[HSE06 hybrid DFT] C₁₂H₂₄Cl₂CuMn₂N₄O₈ [P1̄]: computed band gap Eg = 3.31 eV
[r2SCAN+U+rVV10] KSrCuBr₅ [C2/c]: 3p orbital population per K atom (occupied states) = 6.0, VBM-referenced center of mass of the occupied K 3p partial DOS = -11.94 eV, 3d orbital population per Cu atom (occupied states) = 9.4, VBM-referenced center of mass of the occupied Cu 3d partial DOS = -3.21 eV, 4p orbital population per Br atom (occupied states) = 5.7, VBM-referenced center of mass of the occupied Br 4p partial DOS = -1.11 eV
[r2SCAN meta-GGA] Ca₃Al₂Ge₂ [C2/m]: spectral reflectance R(λ) at 450 nm = 45 %, spectral reflectance R(λ) at 550 nm = 42 %, spectral reflectance R(λ) at 633 nm = 47 %, spectral reflectance R(λ) at 650 nm = 48 %
[r2SCAN meta-GGA] Rb2Zn(H2P2O7)2·2H2O [P-1]: energy separation between the two highest valence bands = 0.02 eV
[r2SCAN meta-GGA] FrSc(CO3)2 [C2/c]: volume per atom = 14.9 A^3/atom
[r2SCAN meta-GGA] MgGa₂ [P6/mmm]: 4s orbital population per Ga atom (occupied states) = 1.2, EF-referenced center of mass of the occupied Ga 4s partial DOS = -6.21 eV, 4p orbital population per Ga atom (occupied states) = 2.4, EF-referenced center of mass of the occupied Ga 4p partial DOS = -3.79 eV
[r2SCAN meta-GGA] ZrPtAl₂ [Cmcm]: 4d orbital population per Zr atom (occupied states) = 3.0, EF-referenced center of mass of the occupied Zr 4d partial DOS = -2.54 eV, 5d orbital population per Pt atom (occupied states) = 9.0, EF-referenced center of mass of the occupied Pt 5d partial DOS = -4.67 eV, 3p orbital population per Al atom (occupied states) = 2.3, EF-referenced center of mass of the occupied Al 3p partial DOS = -3.77 eV
[r2SCAN meta-GGA] CaMgIn [P6₃/mmc]: bandwidth of hyperbolic dispersion = 0.00 eV, ⟨ε2^inter⟩ (800–2500 nm) = 23